Computed values

formula  symmetry  case  method  remark  surface energy per unit area [J m-2]
SrSiAs2O8  C2/m  (100) surface, 11.8 Å film  r2SCAN  -  2.08
Ag3Au2Pd2 (110) surface  C2/m  11.0 Å thin film  LDA  doubtful: it includes the strain energy of another functional's geometry  1.72